Calculated properties

r2SCAN+rVV10 gives the reaction O-H* + O-Sn(OMe)3* → (O)2Sn(OMe)2* + MeOH (later ligand exchange; following O-H* + Sn(OMe)4 → O-Sn(OMe)3* + MeOH; the grafted Sn is bonded to one O and one OH of the surface) on amorphous SiO2 with 4.1 OH per nm² (1.45 nm² cell) (remark: one patch of a glass that a learned potential made) a theoretical E_LUMO − E_HOMO of the thin slab before the step (surface states counted) of 4.44 eV, a theoretical band gap of the thin slab at the transition state (surface states included) of 4.33 eV and a theoretical E_LUMO − E_HOMO of the thin slab after the step (surface states counted, any volatile product removed) of 4.46 eV. HSE06-D3(BJ)//r2SCAN+rVV10 gives the etch step (*Ge)2(*GeH)GeH + N2O(g) → (*Ge)2GeH-O-*GeH + N2(g) (N2O inserting O into the Ge-Ge dimer bond) on Ge(100)-(2×1), with one H on each dimer atom (1.28 nm² cell) (remark: its k-points omit Γ, so the gap may be too wide) a theoretical thin-slab energy gap before the reaction step, taking surface states into account of 1.74 eV, a highest occupied orbital energy of the initial slab on the absolute vacuum scale of -5.11 eV, an E_LUMO (slab, before reaction, vs. vacuum) of -3.37 eV, a theoretical thin-slab band gap including surface states at the transition state of 1.64 eV, a theoretical post-step slab gap (thin slab, incl. surface states, free of gaseous products) of 1.83 eV and a top of the slab's occupied states relative to vacuum at the end of the step, with any evolved gas removed of -5.23 eV. HSE06-D3(BJ)//r2SCAN+rVV10 gives the etch step (*N)Si(OH)3 + H2O(g) → *NH + Si(OH)4(g) (H2O breaking the last Si-N back bond, with a neighbouring group of the surface as the proton's relay; once the site has reacted with 2 H2O) on amorphous Si3N4 substrate covered with NH2 at 4.3 per nm² and NH at 4.3 per nm² (Si site, reactant r(Si-O) = 1.63, 1.64, 1.64 Å and r(Si-N) = 1.71 Å, rupture of the 1.71 Å bond, A_cell = 1.16 nm²) (remark: one patch of a glass that a learned potential made; one site of one small amorphous model; the surface is metastable, as it has a lower form) a theoretical thin-slab energy gap before the reaction step, taking surface states into account of 4.67 eV, a highest occupied orbital energy of the initial slab on the absolute vacuum scale of -5.70 eV and an E_LUMO (slab, before reaction, vs. vacuum) of -1.03 eV.